{"formula": "CSi", "sg": "#216", "case": "Cu occupying an interstitial site at an APB on the (110) plane, with an in-plane translation away from the ideal structure, q = +1", "xc": "r2SCAN", "shortest interatomic distance from Cu at its lowest-energy position in the fault [Å]": 1.936, "nearest-neighbor distance of Cu far from the fault [Å]": 1.966}
{"formula": "an extra Cu atom in porous organosilicate glass (SiCOH) with two methyl groups to three Si", "case": "charge +2, mean over cells' lowest sites", "xc": "r2SCAN", "remark": "this method missed its lab check; the glass is a bond-switching model", "shortest Cu–X distance (X = any atom) [Å]": 1.93}
{"formula": "AsGa", "sg": "#216", "case": "Cu interstitial at the As-core 30° Shockley partial dislocation, Burgers vector 1/6⟨112⟩, line along ⟨110⟩, glide plane (111), core structure: glide set, with its core atoms paired along the line, one defect per 16.0 Å of line", "xc": "r2SCAN", "dNN(Cu), bulk, q = +1 [Å]": 2.49, "Lowdin charge of Cu, bulk defect in charge state +1 [e]": 0.84}
{"formula": "an extra Cu atom in densified amorphous SiO2", "case": "charge -1, mean over cells' lowest sites", "xc": "r2SCAN", "remark": "this method missed its lab check; the glass is a bond-switching model", "shortest Cu–X distance (X = any atom) [Å]": 1.86}
{"formula": "an extra Cu atom in amorphous CaMgSi2O6", "case": "charge 0, mean over cells' lowest sites", "xc": "r2SCAN", "remark": "this method missed its lab check; a learned potential made the glass", "shortest Cu–X distance (X = any atom) [Å]": 1.96}
{"formula": "excess Cu atom in non-crystalline Y2O3", "case": "q = 0, average of the lowest-energy sites of the cells", "xc": "r2SCAN", "remark": "this method missed its lab check; a learned potential made the glass; charge or spin leaves the guest in some cells", "shortest Cu–X distance (X = any atom) [Å]": 1.88}
{"formula": "Ge", "sg": "#227", "case": "90° Shockley partial dislocation with an Cu interstitial, Burgers vector 1/6⟨112⟩, line along ⟨110⟩, glide plane (111), core structure: glide set, with the double-period reconstruction, one defect per 16.1 Å of line", "xc": "r2SCAN", "dNN(Cu), bulk, q = +1 [Å]": 2.45, "Lowdin charge of Cu, bulk defect in charge state +1 [e]": 0.83}
{"formula": "W", "sg": "Im-3m", "case": "Cu on W's site at the 1/2⟨111⟩ 71° mixed dislocation, Burgers vector 1/2⟨111⟩, line along ⟨111⟩, glide plane (110), one defect per 8.2 Å of line", "xc": "PBEsol", "dNN(Cu) at the dislocation core [Å]": 2.46, "Löwdin charge on Cu at the dislocation core [e]": 0.66, "distance from the dislocation core center to the most stable site [Å]": 1.3, "excess Voronoi volume of its most stable site in the clean dislocation core [%]": -3.1}
{"formula": "excess Cu atom in non-crystalline AlN", "case": "q = +1, average of the lowest-energy sites of the cells", "xc": "r2SCAN", "remark": "this method missed its lab check; a learned potential made the glass", "shortest Cu–X distance (X = any atom) [Å]": 1.84}
{"formula": "excess Cu atom in non-crystalline GeO2", "case": "q = +2, average of the lowest-energy sites of the cells", "xc": "r2SCAN", "remark": "this method missed its lab check; a learned potential made the glass", "shortest Cu–X distance (X = any atom) [Å]": 1.92}
{"formula": "an extra Cu atom in amorphous Al3O3N", "case": "charge -1, mean over cells' lowest sites", "xc": "r2SCAN", "remark": "this method missed its lab check; a learned potential made the glass", "shortest Cu–X distance (X = any atom) [Å]": 1.98}
{"formula": "excess Cu atom in non-crystalline Al2SiO5", "case": "q = +1, average of the lowest-energy sites of the cells", "xc": "r2SCAN", "remark": "this method missed its lab check; a learned potential made the glass", "shortest Cu–X distance (X = any atom) [Å]": 1.86}
{"formula": "interstitial Cu in a-SiN:H with 20 at.% H", "case": "q = +2, average of the lowest-energy sites of the cells", "xc": "r2SCAN", "remark": "this method missed its lab check; the glass is a bond-switching model; the guest binds to a flaw of the glass in some cells", "shortest Cu–X distance (X = any atom) [Å]": 1.76}
{"formula": "excess Cu atom in non-crystalline WO3", "case": "q = +1, average of the lowest-energy sites of the cells", "xc": "r2SCAN", "remark": "this method missed its lab check; a learned potential made the glass", "shortest Cu–X distance (X = any atom) [Å]": 1.92}
{"formula": "Rh", "sg": "#225", "case": "Rh-site Cu impurity at the 60° dislocation (b = 1/2⟨110⟩), Burgers vector b = 1/2⟨110⟩, ξ = ⟨110⟩, glide on (111), linear defect density of 1 per 8.0 Å", "xc": "PBEsol", "dNN(Cu) at the dislocation core [Å]": 2.51, "Löwdin charge on Cu at the dislocation core [e]": 0.55, "distance from the dislocation core center to the most stable site [Å]": 3.0, "excess Voronoi volume of its most stable site in the clean dislocation core [%]": -2.5}
{"formula": "Ir", "sg": "#225", "case": "Ir-site Cu impurity at the 60° dislocation (b = 1/2⟨110⟩), Burgers vector b = 1/2⟨110⟩, ξ = ⟨110⟩, glide on (111), linear defect density of 1 per 8.1 Å", "xc": "PBEsol", "dNN(Cu) at the dislocation core [Å]": 2.54, "Löwdin charge on Cu at the dislocation core [e]": 0.56, "distance from the dislocation core center to the most stable site [Å]": 6.2, "excess Voronoi volume of its most stable site in the clean dislocation core [%]": -1.8}